Calculated properties

Formula & Symmetry & Case & Method & Remark & E_vac − E_F [eV] \\
\hline
IrTiSr & P4/nmm, No. 129 & (100) face, film 10.7 angstroms in thickness & LDA & - & 2.43 \\
ordered Mg0.2Cd0.8O & - & (001) slab, t ≈ 9 Å, outermost Cd atoms replaced with Hg & GGA-PBEsol & doubtful & 5.08 \\
Cu2SiSe4 & I-42m & (101) surface, 14.2 Å film & vdW-DF3-opt1 & - & 5.65 \\
Sn2Ga2In3 & C2/m, No. 12 & (100) face, film 10.2 angstroms in thickness & MS0 & - & 4.00 \\